crystal & space group & case & theory & remark & result \\
\hline
monoclinic HfO$_2$($\bar{1}$11) hydroxylated to 2.3 bridged and 2.3 terminal OH groups/nm² & - & surface O atom (bonded to 2 Hf, and to Al of the adsorbate; accepting an H bond from O; 0.6 Å below the adsorbate-free surface's top heavy atom) beside intact adsorbed AlEt3, adsorbed at a surface density of 0.76 × 10¹⁴ per cm² & r2SCAN+rVV10 & a bond of the surface opens & shortest O–Hf bond 2.09 Å; longest O–Hf bond length 2.17 Å; bond length between surface O and adsorbate Al 1.83 Å; H···A hydrogen-bond length (accepted from O) 1.68 Å \\
gas-phase ion-pair formation e⁻ + SiH3(OiPr) → SiH2(OiPr)⁺ + H⁻ + e⁻ & - & - & CCSD(T)//ωB97X-D3(BJ) & not checked against measurements & thermodynamic energy threshold E$_{thr}$ at 0 K 9.97 eV \\
wurtzite aluminium nitride & P6$_3$mc & silicon at the aluminum position ($\mathrm{Si_{Al}}$), charge 0, spin 1/2, about Cs symmetry, nucleus: N with 1 Si at 1.81 Å and 3 Al at 1.90 to 1.92 Å, 1.81 Å from the atom with the most spin & HSE06 & this charge is never the stable one & PAW-sphere p spin population of the atom 0.015 electrons \\
GaEt3 adsorbed on Si(100)-(2×1), with one Cl on each dimer atom & - & coverage 0.85 per nm², reacted: split into GaC4H10Cl (with Cl from the surface, unbound) and C2H5 (on Si), 1 Ga-C bond opened & rev-vdW-DF2//r2SCAN+rVV10 & not checked against measurements; other products may be lower & reactive adsorption energy E$_{ads}$ vs. gas-phase adsorbate (more negative = stronger binding) -1.30 eV \\
amorphous InGaZnO4 & - & O atom (bonded to 3 Ga; 3.76 Å from the defect) at an O vacancy holding one H (charge -1; as H on metal; the missing O was bonded to 3 In and 1 Ga; nearest metals Ga at 2.0 Å, Ga at 2.2 Å, In at 2.3 Å, In at 2.3 Å and In at 2.9 Å) & LAK on r2SCAN geometries & such values missed their lab check; a learned potential made the glass; metals trap two of the electrons, and in HSE06 such forms are almost never as stable as charge +1; includes a lasting rearrangement of the glass & ¹⁷O quadrupole coupling constant (C_Q) 5.51 MHz \\
crystalline SiGe (F-43m) containing 6.25 Sb_Si impurities per hundred Si sites (1.5×10²¹ cm⁻³) & - & ordered alloy, neutral dopants in a periodic supercell, undoped r2SCAN lattice parameters, without SOC & LAK on r2SCAN geometries & not checked against measurements & band velocity at the Fermi surface normalized to the undoped band's (corrected for the dopant array's band folding) 1; unfolded spectral weight at the Fermi wave vector k$_F$ 92 %; Sb contribution to the band at the Fermi level 9.1 %; fraction of the band on the replaced host atom prior to doping, at the Fermi surface 3.0 % \\
surface reaction CH$_3$C(CH$_2$)CH$_3$_ads → CH$_3$C(CH)CH$_3$_ads + H_ads on CoAl(110), Al/Co termination & - & - & RPBE//rev-vdW-DF2 & not checked against measurements & energy change of the surface reaction, each species adsorbed on its own -0.16 eV \\
a-InGaZnO (In:Ga:Zn = 5:1:6) & - & Zn atom (bonded to 4 O; 3.68 Å from the defect) at an O vacancy (charge 0; the missing O was bonded to 2 In and 1 Ga; nearest metals Ga at 1.5 Å, In at 1.8 Å, Zn at 3.2 Å, In at 3.3 Å and Zn at 3.4 Å) & r²SCAN & not checked against measurements; a learned potential made the glass; includes a lasting rearrangement of the glass; with the core hole its sign may differ & initial-state Zn 1s binding energy relative to the average for zinc in the defect-free film -0.01 eV; Zn 1s binding energy shift without final-state effects, relative to the same atom in the absence of the defect -0.21 eV \\